Simulation summary

Formula & Space group & Case & Functional & Electron work function [eV] \\
\hline
CsThSe2 & P63/mmc & (0001) surface & r2SCAN+rVV10 & 1.9 \\